TaSi₅C₆ (P3m1, no. 156), B_C (site 3 of 6), 1/24 substitution by r²SCAN => electronic DOS in a window of about ±0.4 eV centered on the Fermi energy 0.184 states/eV per atom
SnS2 (I-42d), neutral Sn vacancy, 30-atom cell by GGA-PBE => computed largest spacing between adjacent energy levels near the Fermi level 1.414 eV, computed energy separation between the highest filled and lowest empty states 1.414 eV; vs experiment: undoped SnS2 (berndtite, P-3m1): band gap 2.1 eV
CdSe₂O₅ (001) surface (C2/c, no. 15), film thickness 5.2 Å by GGA-PBEsol => conduction band minimum below the vacuum level 3.35 eV
TiIrSi2 (P21/m), (010) surface, 6.0 Å film by r²SCAN => work function 4.69 eV
fcc nickel (110) surface, film thickness 6.2 Å by GGA-PBE => surface energy per unit area 2.25 J/m²; vs experiment: Ni (Fm-3m): mean surface energy 2.28 J/m²
tetragonal CsAuCl₃, Pt_Au (4-fold site), 1/6 substitution by r²SCAN (remark: doubtful) => total spin moment m_s of the cell 0.111 μB, maximum spin magnetic moment on a single atom 0.178 μB
wurtzite mercury(II) selenide (11-20) surface (P6₃mc, no. 186), film thickness 6.5 Å by LDA => conduction band minimum below the vacuum level 4.57 eV
PdAuSn₈ intermetallic (C222, no. 21) by TPSS (remark: doubtful: it includes the strain energy of another functional's geometry) => formation energy from the elements -0.21 eV atom⁻¹
Sr2HfRuO6 (I4/m), Pb substituting for Sr, 1 in 6 by GGA-PBEsol => a 5.620 angstrom, c 8.058 angstrom, average distance from the dopant site to its 12 nearest neighbors 2.844 angstrom, relative variation of the volume per atom 0.295 %
B₄PN₃, ultrathin sheet by GGA-PBE => ionization potential (IP) 5.24 eV
scandium gold germanide (ScAuGe) (P6₃mc, no. 186), (10-10) surface, film thickness 7.5 Å by MACE-MPA-0 (machine-learned potential) => surface energy per unit area 1.24 J/m²
RhCuAl₄ intermetallic (I422, no. 97) by GGA-PBE => volume per atom 15.4 Å3/atom
Zn₂NCl (P3m1, no. 156), neutral V_Zn (3-fold site), +2% biaxial strain in the (0001) plane of the ordered structure, 36-atom supercell by PBE+D3(BJ) => total spin moment m_s of the cell 1.999 μB, maximum spin magnetic moment on a single atom 0.327 μB
HfTiGe₂Si₂ (F222, no. 22), neutral V_Si, 36-atom supercell, referenced to the pure elements by rev-vdW-DF2 (remark: doubtful: it includes the strain energy of another functional's geometry) => ΔE_f 1.98 eV
CdBiO₂Cl (P2₁/m, no. 11), ultrathin sheet, 2-layer by PBE+D3 => ionization potential (IP) 6.78 eV
Nb₃W₂Mo intermetallic (P3m1, no. 156), (11-20) surface, film thickness 6.8 Å by GGA-PBE => surface energy per unit area 2.73 J/m²
Sn3PbI8 (P-3m1) by PBE+D3(BJ) => bulk modulus B_0 14 GPa
potassium rubidium zirconium fluoride (KRbZrF₆) (P-3m1, no. 164) by vdW-DF => computed band gap 6.54 eV
W₂Ta₂SeSTe₆ (Pm, no. 6) by WC => volume per atom 24.1 Å3/atom
hafnium zirconium molybdenum nitride (Hf₃ZrMo₂N₆) (R3, no. 146), Nb_Zr, 1/4 substitution by PET-MAD-S 1.6 (machine-learned potential) => energy of substitution 0.55 eV
Ba4Hf2ZrPbO12 (I4/mmm) by GGA-PBE => bulk modulus B_0 140 GPa
L12 AuPd3 (Pm-3m) by GGA-PBE => electronic DOS in a window of about ±0.2 eV centered on the Fermi energy 1.230 states/eV per atom, average Fermi velocity 2.982 10⁵ m/s
niobium manganese phosphide (NbMnP) (Pnma, no. 62), (010) surface, film thickness 7.2 Å by r²SCAN (remark: doubtful) => work function 4.23 eV
SnGeS₃ (P2₁/c, no. 14), ultrathin sheet, 1 layer thick by r²SCAN => ionization potential (IP) 5.81 eV
magnesium cadmium zinc oxide (MgCdZn₄O₆) (Pmm2, no. 25), neutral V_O (next to 1 Cd and 3 Zn), 24-atom supercell, referenced to the pure elements by PBEsol+D3(BJ) (remark: doubtful: it includes the strain energy of another functional's geometry) => ΔE_f 3.76 eV
cadmium aluminum gallium selenide (CdAlGaSe₄) (I-4, no. 82) by GGA-PBEsol => CBM effective mass 0.15 mₑ
MgZn2O3 (Cmc21), (100) surface, 9.7 Å film by GGA-PBEsol => conduction band minimum below the vacuum level 4.54 eV
Al₄P₂AsSb (Pm, no. 6) by GGA-PBE => a 7.027 angstrom, lattice constant b 4.055 angstrom, c 7.039 angstrom
BaNCSCl (010) surface (P2₁/m, no. 11), film thickness 9.3 Å by HSE06@PBE => ionization potential (IP) 6.42 eV
orthorhombic silver indium disulfide (100) surface, film thickness 10.5 Å by GGA-PBEsol => surface energy per unit area 0.40 J/m²
hafnium titanium nitride (HfTiN₂) (P-6m2, no. 187) by PET-MAD-S 1.6 (machine-learned potential) => bulk modulus B_0 234 GPa
HfTe2 (P-3m1) by LDA => formation energy from the elements -0.82 eV atom⁻¹